Q: What does r2SCAN+rVV10 give for ZnGeTe2 (P3m1)?
A: The min ω_opt(Γ) is 46 1/cm, the ω_max(Γ) with LO–TO splitting is 199 1/cm and the average frequency ω_avg of the polar lattice vibrations is 68 1/cm.

Task: estimate the r2SCAN+rVV10 result for NaAlF₄ (Cmcm).
Answer: min ω_opt(Γ) -21 1/cm and ω_max(Γ) with LO–TO splitting 760 1/cm